According to r2SCAN, BaNiGe (Pnma) has an elastic tensor component C11 of 65.4 GPa, an elastic tensor component C12 of 17.2 GPa, an elastic tensor component C13 of 33.1 GPa, an elastic tensor component C22 of 150 GPa, an elastic tensor component C23 of 20.6 GPa and an elastic tensor component C33 of 74.7 GPa.